Calculated properties

| crystal | symmetry | system | method | d(H–Si) at the defect (64-atom host supercell, 1 k-point) [Å] |
|---|---|---|---|---|
| diamond cubic elemental silicon | Fd-3m | H interstitial complexed with a substitutional Se impurity, charge state +1, C_3v symmetry | PBEsol at r²SCAN's lattice | 1.560 |